Calculated properties

When a neutral antimony antisite on the arsenic site (SbAs) (site 1 of 2) in ordered InP$_{0.25}$As$_{0.5}$Sb$_{0.25}$ in P3m1 (32-atom cell) is calculated with DFT (r2SCAN), the average outward displacement of the defect's nearest neighbors is 0.115 angstrom and the maximum atomic displacement in the host lattice is 0.137 angstrom.

When chlorine substituting for oxygen (ClO) in MgO$_{2}$ in Pa$\bar{3}$ (12.5% Cl) is calculated with DFT (PBE), the a-axis length is 5.103 angstrom, the average distance from the dopant site to its nearest neighbor is 2.207 angstrom and the ΔV$_{atom}$/V$_{atom}$ is 13.77 %.